r²SCAN+rVV10 gives an isolated Ir adatom on Ir(111) with 0.25 ML of Au substituted into the surface layer (remark: the added element's arrangement is assumed) a shortest distance to an Ir atom at the most stable adsorption site of 2.44 Å, a height above the topmost atom of the clean surface at the most stable adsorption site of 1.49 Å, a net Bader charge at the lowest-energy adsorption site of -0.06 e and an abs(μ_spin) on the adatom (Hirshfeld, lowest site) of 0.65 μB.